Calculated properties

CdHf4N3 (#194); r2SCAN; density 12.76 g/cm³; energy above competing phases 35 meV/atom; cohesive energy 6.56 eV/atom; states at Fermi level 0.39 per eV per atom
BiMg2N (#194); r2SCAN; density 6.43 g/cm³; energy above competing phases 33 meV/atom; cohesive energy 3.24 eV/atom; states at Fermi level 0.09 per eV per atom
Ga2TeSe2 (I41md); r2SCAN+rVV10; density 4.98 g/cm³; energy above competing phases -10 meV/atom; cohesive energy 3.38 eV/atom
Cu7F32Sr8Zn (#71); r2SCAN+U; density 4.45 g/cm³; energy above competing phases 8 meV/atom
SiZr (#225), ISPIN = 1; r2SCAN; density 5.03 g/cm³; cohesive energy 5.93 eV/atom; states at Fermi level 0.197 per eV per atom; vs experiment: SiZr (phase not stated): density = 5.65 g/cm³ (X-ray)
HfTaC (P3m1); r2SCAN; density 13.79 g/cm³; energy above competing phases 78 meV/atom; cohesive energy 7.99 eV/atom; states at Fermi level 0.77 per eV per atom
Pd6B (C2/c); r2SCAN; density 10.99 g/cm³; energy above competing phases -5 meV/atom; cohesive energy 4.60 eV/atom; states at Fermi level 0.55 per eV per atom
MnCuAl2 (P4/mmm); r2SCAN; density 5.37 g/cm³; energy above competing phases -2 meV/atom; cohesive energy 3.86 eV/atom; states at Fermi level 0.30 per eV per atom
AlBBe (#216); r2SCAN; density 2.56 g/cm³; energy above competing phases -31 meV/atom; states at Fermi level 0.01 per eV per atom
Ni2Te (#129); r2SCAN+rVV10; density 9.33 g/cm³; energy above competing phases 94 meV/atom; cohesive energy 4.15 eV/atom; states at Fermi level 0.75 per eV per atom
C14 Laves phase BaMg2; revTPSS; density 3.12 g/cm³; states at Fermi level 0.87 per eV per atom
CoSbTe (#198); r2SCAN+rVV10; density 8.49 g/cm³; energy above competing phases 37 meV/atom; cohesive energy 3.56 eV/atom; vs experiment: CoSbTe (marcasite type, Pnnm): density = 8.11 g/cm³ (298 K, X-ray density)
OZn (#216); r2SCAN; density 5.70 g/cm³; cohesive energy 3.76 eV/atom; vs experiment: OZn (P63mc): cohesive energy = 3.78 eV per atom (printed per chemical bond, four bonds per atom pair); OZn (zincite, P63mc): density = 5.6 g/cm³ (synthetic)
AgTa3O8 (Ibam); r2SCAN; density 9.70 g/cm³; energy above competing phases 9 meV/atom; cohesive energy 6.82 eV/atom
HfN5Ti5 (#12); r2SCAN; density 6.84 g/cm³; energy above competing phases 37 meV/atom; cohesive energy 6.70 eV/atom; states at Fermi level 0.50 per eV per atom
HgLi2Se4Sn (#121); r2SCAN+rVV10; density 5.24 g/cm³; energy above competing phases -12 meV/atom; cohesive energy 3.07 eV/atom; vs experiment: HgLi2Se4Sn (Pmn21): density = 5.219 g/cm³ (single crystal, calculated from X-ray cell)